Calculated properties

When Sr2HFCl2 in P-4m2, #115 is calculated with optPBE-vdW (remark: without LO-TO splitting), the highest optical phonon frequency at Γ is 886 1/cm.